DFT results

* GeSn8C (space group R3m): r2SCAN formation energy per atom 0.39 eV per atom
* NbPd (space group #10): r2SCAN volume 16.1 A^3/atom